Q: What does DD-PBE0 on HSE06 geometries give for Mn on Si's site in diamond cubic Si [Fd-3m] (charge -2, spin 5/2, about Td symmetry, nucleus: Si with 4 Si at 2.33 to 2.36 Å, 3.87 Å from the atom with the most spin, mean of 12 alike)?
A: The net spin on the atom (in its Voronoi cell) is 0.020 electrons.

Q: What does r2SCAN give for an O atom (bonded to 1 In, 1 Ga and 1 Zn; to 2 In and 1 Zn without the defect; 3.65 Å from the defect) at an O vacancy (charge 0; the missing O was bonded to 2 In, 1 Ga and 1 Zn; nearest metals In at 2.0 Å, In at 2.1 Å, Ga at 2.4 Å, Zn at 2.4 Å and In at 3.2 Å) in a-InGaZnO$_4$ (remark: not checked against measurements; a learned potential made the glass; with the core hole its sign may differ)?
A: The initial-state O 1s binding-energy shift (relative to its element's mean in the defect-free film) is -0.69 eV and the initial-state O 1s binding-energy shift (relative to the same atom without the defect) is -0.14 eV.

Task: estimate the ωB97X-D3(BJ) result for the vapor-phase ligand metathesis of SiH2Cl2 with AlCl3 giving SiHCl3 and AlHCl2.
Answer: activation entropy at 298 K and 1 bar (from separated reactants, singlet path) -169.4 J/(mol K) and zero-point contribution to the activation enthalpy (from separated reactants, singlet path) 2.8 kJ/mol

Task: estimate the r2SCAN + T-matrix and Boltzmann transport result for La on Zn's site in wurtzite ZnO [P63mc] (charge +1, no free-carrier scattering, 1e20 defects/cm³, averaged over directions) (remark: this method missed its lab check on dopants that give free carriers).
Answer: lattice thermal conductivity at 300 K (with only the defect's mass change) 36.9 W/(m K)

Task: estimate the r2SCAN ΔSCF on HSE06 geometries result for a Si atom (bonded to 4 O at 1.60 to 1.63 Å; 3.0 Å from the defect's centre; 5.7 Å into the amorphous SiO2 from the interface) at a Si dangling bond (backed by three O) (charge 0; spin moment 1 μB; 3.3 Å into the amorphous SiO2 from the interface) in a stack of atomistic model 4 of SiO$_2$ on the (001) surface of silicon (remark: atoms' shifts narrowly missed their lab check; one small model of the interface; the mean of any spin-split line; the frozen core made Si's shifts 12% too large in test molecules).
Answer: core-level Si 2p binding-energy shift (relative to the same atom without the defect) -0.03 eV

Q: What does r2SCAN give for an O atom (bonded to 3 Ga; 3.60 Å from the defect) at interstitial H (charge +1; as a hydroxyl; nearest metals Zn at 2.4 Å, In at 2.5 Å, In at 2.8 Å, Ga at 2.9 Å and Zn at 2.9 Å) in a-InGaZnO (In:Ga:Zn = 1:3:2) (remark: such values missed their lab check; a learned potential made the glass)?
A: The quadrupole coupling C_Q of ¹⁷O is 4.23 MHz and the field-gradient asymmetry η is 0.11.

Q: What does r2SCAN+rVV10 give for an antipolar o-HfO$_2$ (100) film (Pbca, freestanding, 6 cation layers thick) (bare surfaces, 2 × 1 lateral supercell, indices for lattice parameters 10.0, 5.2 and 5.0 Å) (remark: not checked against measurements)?
A: The mean bond length in cation layer 1 (counted from the surface, mean of both faces) is 2.053 Å, the mean bond length in cation layer 2 (counted from the surface, mean of both faces) is 2.121 Å and the mean bond length in cation layer 3 (counted from the surface, mean of both faces) is 2.130 Å.

Task: estimate the rev-vdW-DF2 result for the reaction Ru(chd)* → Ru(cyclo[CH2CHCHCHCHCH])* + H* on Ru/Si-terminated CsCl-type RuSi(110) (chd: 1,3-cyclohexadiene) (remark: this method missed its lab check; the barrier may be too low, as DFT didn't follow the whole path).
Answer: activation barrier from the adsorbed reactant 0.43 eV

Q: What does LC-ωPBE-D3(BJ)/SMD//B3LYP-D4 give for the aqueous cleavage of the Si-O bond of Si(OH)3-OH by F⁻ with NH4⁺ (3 additional explicit water molecules, 1 M preassociated etchant, associative pathway) (remark: this method missed its lab check; the change with temperature is unreliable)?
A: The log10 of the Eyring rate per bond in s⁻¹ (80 °C, 1 mol/L of preassociated etchant) is 2.1.

Task: estimate the rev-vdW-DF2//r2SCAN+rVV10 result for the reaction RuO4 → Ru* + O* + O* + O* + O* (in which further bonds part too) on bare C54-TiSi$_2$(001) slab (lateral cell area: 1.57 nm²) (remark: not checked against measurements; other bonds change too; the slab has a lower form).
Answer: reaction energy (from the separated reactants to the adsorbed products, with the surface annealed) -11.70 eV

Task: estimate the ωB97M-V/C-PCM//B3LYP-D4 result for aqueous Si-O scission with HF$_2$⁻ as the etching species (Si(OH)F$_2$-OSiH$_3$ cluster for SiO$_2$) (2 additional explicit water molecules, 1 M etchant, associative mechanism) (remark: this method missed its lab check).
Answer: Gibbs energy barrier at 25 °C (largest rise from the reactants or any minimum reached first) 43.9 kJ/mol and log10 of the Eyring rate per bond in s⁻¹ (25 °C, 1 mol/L of etchant) 5.1

Task: estimate the PBEsol on HSE06 geometries result for an yttrium-on-silicon substitution ($\mathrm{Y_{Si}}$) in low quartz (SiO$_2$) (charge 0, spin 1/2, about C1 symmetry, nucleus: Si with 4 O at 1.60 to 1.67 Å, 1.67 Å from the atom with the most spin).
Answer: net spin on the atom (in its Voronoi cell) -0.004 electrons

Task: estimate the r2SCAN result for an O atom (bonded to 2 Ga and 1 Zn; 3.38 Å from the defect) at an O vacancy holding two H (charge 0; as two H on metals; the missing O was bonded to 1 In, 1 Ga and 2 Zn; nearest metals Ga at 1.8 Å, Zn at 1.8 Å, Zn at 2.5 Å, In at 2.9 Å and Zn at 3.5 Å) in a-InGaZnO (In:Ga:Zn = 1:3:6) (remark: such values missed their lab check; a learned potential made the glass; includes a lasting rearrangement of the glass).
Answer: quadrupole coupling C_Q of ¹⁷O 4.97 MHz and field-gradient asymmetry η 0.84

Q: What does r2SCAN ΔSCF on r2SCAN+rVV10 geometries give for a Cl atom (in Cl2MoO2; bonded to Mo) of reacted MoO2Cl2 (split into Cl2MoO (on Al and Ru) and O (on Al and Ru)) on clean (110) surface of RuAl (surface coverage 1.00 nm⁻²) (remark: its lab check passed, but had no case like this; other products may be lower)?
A: The core-level Cl 2p3/2 binding energy (from the Fermi level, calibrated to one measured line) is 198.16 eV.

Q: What does rev-vdW-DF2//r2SCAN+rVV10 give for the reaction Hf(C2H5)* + F* + C2H6(g) → Hf(C2H5)2* + HF(g) at a top Hf atom (originally bonded to 6 F) on HfF4(100) (1.52 nm² cell) (remark: not checked against measurements)?
A: The reaction energy of the ligand's uptake is 2.77 eV.

Q: What does a mean-field microkinetic model on optB88-vdW//rev-vdW-DF2 (worse than guessing on published processes) give for plasma-free ALD of Mo metal on Mo(321) by successive pulses of MoCl$_5$, O$_2$ and H$_2$ (doses: 10 Pa for 2 s then 100 Pa for 10 s then 100 Pa for 10 s, with 5 s purges) (remark: this model missed its lab check; every site acts as a step edge in the model; saturation is unsure, as dense layers rebuild the surface; no growth of Mo, with solid MoO2 favoured; that may be false, as this functional puts deposition too far uphill)?
A: The net Mo growth per cycle (100 °C) is 0.00 atoms/nm², the net Mo growth per cycle (200 °C) is 0.00 atoms/nm², the net Mo growth per cycle (300 °C) is 0.00 atoms/nm² and the net Mo growth per cycle (400 °C) is 0.00 atoms/nm².

Q: What does r2SCAN with HSE06 band edges give for a copper interstitial ($\mathrm{Cu_{i}}$) in trigonal NbLiO$_3$ (best-case growth conditions for incorporation, μ_Cu = 0 eV with the elemental standard state as zero) (remark: a lower state may be missing; not checked against measurements)?
A: The formation energy with Fermi level at valence band top (charge 0) is 2.98 eV.

Q: What does r2SCAN+rVV10 give for a lanthanum-on-aluminum substitution ($\mathrm{La_{Al}}$) in AlIn$_3$As$_4$ [P$\bar{4}$3m, No. 215] (ordered phase of the alloy)?
A: The Bader charge of the La atom (defect charge 0) is 1.68 e.

Task: estimate the RPBE ΔSCF on r2SCAN+rVV10 geometries result for an N atom (bonded to 2 C and Hf, and to Ru of the surface) of intact adsorbed HfCp(NMe2)3 on Ru(0001), with a quarter layer of O in hcp hollows (2×2) (coverage 0.99 per nm²) (remark: its lab check passed, but had no case like this).
Answer: core-level N 1s binding energy (from the Fermi level, calibrated to one measured line) 398.06 eV

Task: estimate the transition-state theory on PBE0-D3(BJ) result for the gas-phase reaction Si(tBu)Cl3 → SiHCl3 + Me2C=CH2 (remark: not checked against measurements).
Answer: log10 of the high-pressure rate constant in s⁻¹ (200 °C) -22.9, log10 of the high-pressure rate constant in s⁻¹ (300 °C) -16.6 and log10 of the high-pressure rate constant in s⁻¹ (400 °C) -12.1

Q: What does r2SCAN-D4//ωB97X-D3(BJ) give for the gas-phase reaction Al(CH$_3$)$_2$Cl + HCOOH → Al(HCOO)(CH$_3$)Cl + CH$_4$?
A: The reaction enthalpy at 298 K is -208.1 kJ/mol.

Task: estimate the r2SCAN result for a helium interstitial ($\mathrm{He_{i}}$) in baddeleyite (ZrO$_2$) (in the energetically most favorable arrangement on its migration route) (remark: not checked against measurements).
Answer: lowest principal value of the elastic dipole (positive if it expands the crystal) (charge 0) 1.9 eV, middle principal value of the elastic dipole (positive if it expands the crystal) (charge 0) 3.3 eV and highest principal value of the elastic dipole (positive if it expands the crystal) (charge 0) 4.6 eV

Task: estimate the PBEsol + defect scattering theory result for a native cobalt interstitial ($\mathrm{Co_{i}}$) in CoSi$_2$ [Fm$\bar{3}$m, No. 225] (remark: not checked against measurements).
Answer: residual resistivity in the dilute limit 5.30 μΩ cm per at.%

Q: What does PBE0-D3(BJ)/SMD//B3LYP-D4 give for Si–N bond cleavage in the silicon nitride cluster model SiF$_3$-NHSiH$_3$ by HF with H$_3$PO$_4$ in aqueous solution (3 additional explicit water molecules, 1 M preassociated etchant, associative pathway) (remark: this method missed its lab check; rough, as its top isn't a saddle; ωB97M-V's Si-N barriers are far below those from measured etch rates)?
A: The Gibbs energy barrier at 25 °C (largest rise from the reactants or any minimum reached first, even off the path) is 52.1 kJ/mol and the log10 of the Eyring rate per bond in s⁻¹ (25 °C, 1 mol/L of preassociated etchant) is 3.7.